Calculated properties

* Fe$_4$MnV$_5$(101) (P4/mmm, #123), 11.1 Å thick layer: DFT (PBEsol) WF 4.27 eV
* AuBaMg (P31m, #157), neutral Mg self-interstitial, supercell of 27 atoms: r2SCAN+SOC DOS within ~0.4 eV of E$_F$ 0.587 states/eV per atom
* CaYS2 (R-3m), Mg substituting for Ca, 1 in 7: r2SCAN+rVV10 (remark: doubtful: it includes the strain energy of another functional's geometry) energy of substitution 2.11 eV
* S$_4$Se$_6$Sn$_3$Ti$_2$ (Cm, #8): PET-OMat-S+D3(BJ) (machine-learned potential) softest optical mode frequency at q = 0 (negative if unstable) 32.79 cm⁻¹
* CaITeTl (R3m, #160), neutral Te vacancy, 28 atoms per supercell, pure elements as reference: rVV10 defect formation enthalpy ΔH$_f$ 3.13 eV
* Hf4MoPd (P4/mmm), (101) surface, 9.4 Å film: PBEsol+DMFT max. long-lived d moment (PM state) 0.274 μ_B, largest unscreened (instantaneous) d-shell local moment 1.789 μ_B, quasiparticle mass enhancement 1.065
* Nb3Mo3PtAl (R3), neutral Pt vacancy, 32-atom cell: hybrid DFT (HSE06) DOS within ~0.4 eV of E$_F$ 0.779 states/eV per atom
* Al$_2$As$_3$B (Imm2, #44), neutral As vacancy (next to 1 B), 30 atoms per supercell, pure elements as reference: MS1 (remark: doubtful: it includes the strain energy of another functional's geometry) defect formation enthalpy ΔH$_f$ 3.58 eV
* Co$_2$Ni$_5$Pt$_2$ (C2/m, #12): DFT-LDA (remark: doubtful: it includes the strain energy of another functional's geometry) heat of formation -0.01 eV/atom
* CdHRb$_2$Sb(010) (P2$_1$/m, #11), 7.1 Å thick layer: r2SCAN+SOC (remark: doubtful: it includes the strain energy of another functional's geometry) surface energy per unit area 0.31 J/m^2
* TaIrSi (Pnma), Ag substituting for Ir, 25% Ag: mBEEF DOS within ~0.4 eV of E$_F$ 0.432 states/eV per atom
* C$_4$NbTaTi$_2$(110) (P4mm, #99), 4.4 Å thick layer: DFT (r2SCAN) mean nearest-neighbor separation 2.125 angstrom, slab thickness d between the centres of the outermost atoms 2.276 angstrom, shortest nearest-neighbor distance 2.112 angstrom
* Li$_2$S$_4$SbSc (P2/m, #10): MACE-MPA-0+D3(BJ) (machine-learned potential) isotropic shear modulus μ (Hill approximation) 35.13 GPa, VRH-averaged elastic modulus E 88.05 GPa, highest Γ-point phonon frequency of the simulation cell 311.3 cm⁻¹, ν$_{VRH}$ 0.253, polycrystalline longitudinal sound velocity 5.519 km/s, shear sound speed (polycrystalline) 3.173 km/s
* Ni3InN (Pm-3m), Al substituting for In, 1 in 8: DFT (PBEsol) DOS within ~0.4 eV of E$_F$ 0.439 states/eV per atom
* Sc4N2Se3 (C2/m), neutral Sc vacancy (11-fold site), 27-atom cell: r2SCAN+rVV10 max. atomic spin moment m$_s$ 0.656 μ_B
* LaPt4Pd (P-6m2), In substituting for Pd, 1 in 6: DFT (r2SCAN) DOS within ~0.4 eV of E$_F$ 0.625 states/eV per atom
* AsS2 (C2): optB86b-vdW calculated smallest direct gap 2.096 eV
* Al$_3$Ga$_2$InSb$_6$ (Pm, #6), neutral Ga vacancy (site 1 of 2), supercell of 48 atoms: hybrid DFT (HSE06) calculated largest gap near E$_F$ 1.010 eV, calculated highest occupied to lowest unoccupied eigenvalue gap 0.000 eV
* Pt$_2$Te$_3$ (R$\bar{3}$m, #166): DFT-LDA DOS within ~0.4 eV of E$_F$ 0.345 states/eV per atom
* Cl$_2$Cs$_2$F$_3$Zn (Cmmm, #65): DFT (r2SCAN) (remark: doubtful: the cell and its end members may not have kept one structure) enthalpy of mixing ΔH$_{mix}$ from the P4/mmm end members Cs$_2$ZnF$_5$ and Cs$_2$ZnCl$_5$ -43.58 meV/atom
* PbS (P6$_3$/mmc, #194): DFT (r2SCAN) isotropic shear modulus μ (Hill approximation) 27.44 GPa, VRH-averaged elastic modulus E 70.83 GPa, C11 77.60 GPa, C12 38.46 GPa, C13 42.53 GPa, C33 114.9 GPa; vs measured: PbS (Fm-3m): Young's modulus 70.2 GPa (300 K, from measured sound speeds, ultrasonic pulse-echo); PbS (galena, Fm-3m): shear modulus 32.6 GPa (293 K)
* Ti3Pt4Si4 (C2/m), neutral Pt-on-Ti antisite (13-fold site), 33-atom cell: PBEsol+DMFT max. long-lived d moment (PM state) 0.474 μ_B, largest unscreened (instantaneous) d-shell local moment 1.704 μ_B
* zinc-blende CdS (F$\bar{4}$3m, #216), Pt dopant on a Cd site, 1-in-16 replacement: DFT-LDA M$_{tot}$ per cell 2.003 μ_B, max. atomic spin moment m$_s$ 0.837 μ_B
* Mg$_2$SSe$_4$Zn$_3$(010) (Cm, #8), 4.0 Å thick layer: DFT (r2SCAN) surface energy per unit area 0.40 J/m^2